Ag2Pd5Zn [#139] / DFT (r2SCAN) / interband ε2 (0.5 eV): 100 / interband ε2 (0.75 eV): 52 / interband ε2 (1 eV): 32 / interband ε2 (1.25 eV): 28 / interband ε2 (1.5 eV): 23 / interband ε2 (2 eV): 16
CaPd3In5 [Cmcm] / DFT (r2SCAN) / interband ε2 (3 eV): 9.4 / interband ε2 (5 eV): 4.7
Ca3InNi3 [#63] / DFT (r2SCAN) / interband ε2 (0.5 eV): 71 / interband ε2 (0.75 eV): 40 / interband ε2 (1 eV): 25 / interband ε2 (1.25 eV): 22 / interband ε2 (1.5 eV): 20 / interband ε2 (2 eV): 14
AsBaO6Te [#149] / DFT (r2SCAN) / interband ε2 (3 eV): 0.22 / interband ε2 (5 eV): 0.97
As3InLa2Ni4 [#115] / DFT (r2SCAN) / interband ε2 (3 eV): 9.6 / interband ε2 (5 eV): 7.9
Mo2Ti6Zr [#164] / DFT (r2SCAN) / interband ε2 (0.5 eV): 107 / interband ε2 (0.75 eV): 80 / interband ε2 (1 eV): 58 / interband ε2 (1.25 eV): 46 / interband ε2 (1.5 eV): 31 / interband ε2 (2 eV): 18
AlZnZr6 [#123] / DFT (r2SCAN) / interband ε2 (0.5 eV): 71 / interband ε2 (0.75 eV): 62 / interband ε2 (1 eV): 53 / interband ε2 (1.25 eV): 43 / interband ε2 (1.5 eV): 34 / interband ε2 (2 eV): 23
YMgInSn [Pmmm] / DFT (r2SCAN) / interband ε2 (3 eV): 11 / interband ε2 (5 eV): 8.4
Ga12Lu4Ni [#229] / DFT (r2SCAN) / interband ε2 (0.5 eV): 144 / interband ε2 (0.75 eV): 76 / interband ε2 (1 eV): 62 / interband ε2 (1.25 eV): 54 / interband ε2 (1.5 eV): 40 / interband ε2 (2 eV): 32
SrLaPt2In4 [Amm2] / DFT (r2SCAN) / interband ε2 (0.5 eV): 55 / interband ε2 (0.75 eV): 40 / interband ε2 (1 eV): 26 / interband ε2 (1.25 eV): 23 / interband ε2 (1.5 eV): 22 / interband ε2 (2 eV): 18
BaIrCuAl5 [Imm2] / DFT (r2SCAN) / interband ε2 (3 eV): 11 / interband ε2 (5 eV): 6.4
Ir2Si3Y3 [#63] / DFT (r2SCAN) / interband ε2 (3 eV): 12 / interband ε2 (5 eV): 8.4
Bi4Pt [#15] / r2SCAN+rVV10 / interband ε2 (3 eV): 17 / interband ε2 (5 eV): 5.7
B2Mo5P [#140] / DFT (r2SCAN) / interband ε2 (3 eV): 13 / interband ε2 (5 eV): 14
Au3NiSc4 [#123] / DFT (r2SCAN) / interband ε2 (3 eV): 7.6 / interband ε2 (5 eV): 8.5
Ag2Pd7Y3 [#166] / DFT (r2SCAN) / interband ε2 (0.5 eV): 87 / interband ε2 (0.75 eV): 57 / interband ε2 (1 eV): 43 / interband ε2 (1.25 eV): 34 / interband ε2 (1.5 eV): 29 / interband ε2 (2 eV): 20
Au8Mg2Sc [#12] / DFT (r2SCAN) / interband ε2 (0.5 eV): 70 / interband ε2 (0.75 eV): 44 / interband ε2 (1 eV): 46 / interband ε2 (1.25 eV): 45 / interband ε2 (1.5 eV): 34 / interband ε2 (2 eV): 19
B2Ni6P [#71] / DFT (r2SCAN) / interband ε2 (3 eV): 9.3 / interband ε2 (5 eV): 7.6
V2W [#164] / DFT (r2SCAN) / interband ε2 (0.5 eV): 96 / interband ε2 (0.75 eV): 46 / interband ε2 (1 eV): 28 / interband ε2 (1.25 eV): 23 / interband ε2 (1.5 eV): 23 / interband ε2 (2 eV): 24
ordered IrGe0.25Si0.75 [#6] / DFT (r2SCAN) / interband ε2 (0.5 eV): 14 / interband ε2 (0.75 eV): 8.0 / interband ε2 (1 eV): 8.1 / interband ε2 (1.25 eV): 7.5 / interband ε2 (1.5 eV): 7.5 / interband ε2 (2 eV): 7.9
Mg7Cu [P-6m2] / DFT (r2SCAN) / interband ε2 (3 eV): 3.4 / interband ε2 (5 eV): 0.88
La3SnN [P63/mmc] / r2SCAN+rVV10 / interband ε2 (0.5 eV): 39 / interband ε2 (0.75 eV): 29 / interband ε2 (1 eV): 19 / interband ε2 (1.25 eV): 17 / interband ε2 (1.5 eV): 16 / interband ε2 (2 eV): 11
Al3Ge2La [#194] / DFT (r2SCAN) / interband ε2 (3 eV): 18 / interband ε2 (5 eV): 7.2
Pd5PtIn6 [Cmmm] / DFT (r2SCAN) / interband ε2 (3 eV): 9.0 / interband ε2 (5 eV): 7.1